First-principles data

wurtzite InAs in P63mc, (11-20) surface, 6.5 Å film by SevenNet-l3i5 (machine-learned potential) => surface energy γ 0.4 J/m2; vs measured: InAs (F-43m): surface energy 0.43 J/m² (single crystal, (110) face, indentation)
(100) Sr2Ca2Bi2O surface in No. 44, 7.2 Å film by PBE+D3 (remark: doubtful: it includes the strain energy of another functional's geometry) => surface energy γ 1.0 J/m2
Au3In in Pmmn, (100) surface, 4.7 Å film by PET-MAD-S 1.6 (machine-learned potential) => surface energy γ 0.7 J/m2
(0001) alpha-quartz SiO2 surface, 9.1 Å film by PET-OMat-S (machine-learned potential) => surface energy γ 2.2 J/m2; vs measured: SiO2 (quartz, P3121): mean surface energy 0.78 J/m² (powder)
(11-20) NiAl7 surface in No. 187, 4.2 Å film by PET-OMat-S (machine-learned potential) => surface energy γ 1.1 J/m2
SrCaSi in Pnma, (001) surface, 9.1 Å film by LDA => surface energy γ 0.8 J/m2
Ba2SrSi6 in C2/m, (010) surface, 4.0 Å film by PBEsol => surface energy γ 0.8 J/m2
(11-20) PdAu surface in No. 166, 8.6 Å film by EAM (force field) => surface energy γ 1.4 J/m2
(111) Cs2SnI6 surface in No. 225, 20.9 Å film by PET-MAD-S 1.6 (machine-learned potential) => surface energy γ 0.1 J/m2
(001) Ta4InTe4Se4 surface in No. 216, 5.6 Å film by r2SCAN => surface energy γ 0.3 J/m2
(110) ordered Ta0.5Nb0.5C surface in No. 123, 6.7 Å film by PBE (remark: doubtful: it includes the strain energy of another functional's geometry) => surface energy γ 1.5 J/m2
(100) Ca6AuMg surface in No. 12, 11.8 Å film by PBEsol => surface energy γ 0.7 J/m2
(110) zinc-blende GaN surface, 6.3 Å film by SevenNet-0 (machine-learned potential) => surface energy γ 1.6 J/m2
(110) TiVMnFe surface in No. 99, 4.1 Å film by AM05 (remark: doubtful: it includes the strain energy of another functional's geometry) => surface energy γ 3.1 J/m2
(010) Ge2BiSbTe5 surface in No. 8, 9.1 Å film by PBE (remark: doubtful: it includes the strain energy of another functional's geometry) => surface energy γ 0.2 J/m2
(10-10) wurtzite AlN surface in No. 186, 8.1 Å film by LDA (remark: doubtful: it includes the strain energy of another functional's geometry) => surface energy γ 2.4 J/m2
ferroelectric LiTaO3 in R3c, (11-20) surface, 10.4 Å film by PBE => surface energy γ 1.1 J/m2
(001) Ta3GeSi5 surface in No. 5, 6.6 Å film by r2SCAN (remark: doubtful: it includes the strain energy of another functional's geometry) => surface energy γ 2.5 J/m2
Sc2In2AlN5 in C2/m, (100) surface, 4.6 Å film by r2SCAN => surface energy γ 2.6 J/m2
ZrTiN in Pmn21, (100) surface, 6.4 Å film by PBE => surface energy γ 2.2 J/m2
(11-20) ordered W0.5Mo0.5N surface in No. 156, 7.3 Å film by PBE (remark: doubtful: it includes the strain energy of another functional's geometry) => surface energy γ 1.3 J/m2
(11-20) CdSnPAs surface in No. 160, 8.5 Å film by PET-MAD-S 1.6 (machine-learned potential) => surface energy γ 0.6 J/m2
(0001) β-Sn3N4 surface, 5.2 Å film by PBE => surface energy γ 1.5 J/m2
(100) orthorhombic Cu2GeSe3 surface in No. 44, 8.0 Å film by SevenNet-l3i5 (machine-learned potential) => surface energy γ 0.3 J/m2
(100) Ca4P2O surface in No. 139, 11.3 Å film by PBEsol (remark: doubtful: it includes the strain energy of another functional's geometry) => surface energy γ 1.0 J/m2
(10-10) Y2CO surface in No. 166, 6.0 Å film by PBE (remark: doubtful: it includes the strain energy of another functional's geometry) => surface energy γ 2.1 J/m2
(010) Pt5NiSi3 surface in No. 38, 22.5 Å film by PBE (remark: doubtful: it includes the strain energy of another functional's geometry) => surface energy γ 1.4 J/m2
(010) Hg2ZnTe3 surface in No. 44, 20.6 Å film by PBE => surface energy γ 0.1 J/m2
(100) IrGa3 surface in No. 136, 13.0 Å film by PBEsol => surface energy γ 1.6 J/m2
(111) LaIn3 surface in No. 221, 13.9 Å film by LDA (remark: doubtful: it includes the strain energy of another functional's geometry) => surface energy γ 0.9 J/m2
(100) La3Sc surface in No. 44, 7.2 Å film by AM05 (remark: doubtful: it includes the strain energy of another functional's geometry) => surface energy γ 1.0 J/m2
KI in Pm-3m, (110) surface, 15.4 Å film by PBE+D4 (remark: doubtful: it includes the strain energy of another functional's geometry) => surface energy γ 0.2 J/m2; vs measured: KI (Fm-3m): surface energy 0.139 J/m² ((001) face, extrapolated to 0 K, cleavage or contact angle)